First-principles data

Within HSE06-D3(BJ)//r2SCAN+rVV10 with a ωB97M-V cluster correction, the etch step (*O)3Si(OH) + HF(g) → (*O)2SiF(OH) + *OH (HF breaking the Si-O back bond, with a neighbouring group of the surface as the proton's relay) on amorphous SiO2 surface with 1.4 free OH/nm² (at the Si that starts bonded to O at 1.62, O at 1.63, O at 1.65 and O at 1.66 Å, whose 1.63 Å bond breaks, 1.45 nm² cell) (remark: not checked against measurements; one patch of a glass that a learned potential made; one site of one small amorphous model; the surface is metastable, as it has a lower form) is found to have a pre-reaction adsorption energy (negative = favorable) of -0.36 eV.
The etch step (*Si)2(*SiF)SiF + MeOH(g) → (*Si)2(*SiF)Si(OCH3) + HF(g) (MeOH replacing F) on F-Si(100) surface (2×1, 1 F on each dimer atom) (1.18 nm² cell) was studied in RPBE//r2SCAN+rVV10 (remark: not checked against measurements), where its pre-reaction adsorption energy (negative = favorable) equals 0.07 eV, its net energy change from isolated reactants to isolated products equals 0.34 eV, its energy of reaction from infinitely separated reactants to surface-bound products prior to desorption equals 0.21 eV and its desorption energy E_des of the volatile product equals 0.13 eV.